Calculated properties

Crystal	Space group	System	Method	Remark	Electron effective mass [m_e]
ordered W0.5Mo0.5S0.75Se1.25	P3m1, No. 156	(0001) biaxial strain, ε = -1.5%	GFN1-xTB (tight binding)	-	1.04
cubic RbPbI3	-	-	PBEsol	-	0.15
BaAg2ZrTe4	Cmm2	at 4 GPa	GLLB-SC	-	0.34
ordered MgGe0.5Si0.5N2	Pc, No. 7	-	PBEsol+D3(BJ)	-	0.31
CdZn2Te3	P3m1	+2% uniaxial strain along [1-100]	PBEsol+D3	-	0.06
ordered Sn0.5Si0.5O2	P2, No. 3	uniaxial strain ∥ [010]: +1%	r2SCAN	-	0.49
La2LuAlO6	C2/m, No. 12	uniaxial strain ∥ [001]: -1.6%	PBE+D3	-	0.79
Sc2GaAlO6	Cm	-	WC	-	0.44
cubic perovskite CsCdF3	-	(001) biaxial strain, ε = -2.4%	LDA	-	0.38
ordered Ga0.25Al0.75P0.5Sb0.5	P-4m2, No. 115	(001) biaxial strain, ε = +2%	r2SCAN+D3(BJ)	-	0.32
Y2HfTiO7	Cm, No. 8	(100) biaxial strain, ε = +1%	PBEsol	doubtful: the k-points may have missed a band edge, or a crossing of bands	4.23
Na2H2OSe	Pm, No. 6	pressure: 12 GPa	LDA	doubtful	0.30
Ca2TiSiO6	P4/mmm	+1% uniaxial strain along [110], other dimensions held	PBEsol	doubtful	0.54
PbSnTi2O6	P4/mmm, No. 123	-	PBE	doubtful	0.69
ordered W0.25Mo0.75SSe	Pm, No. 6	(001) biaxial strain, ε = -2%	rev-vdW-DF2	doubtful	0.51
YSc2InN4	I4/mmm, No. 139	-	PBEsol	-	0.30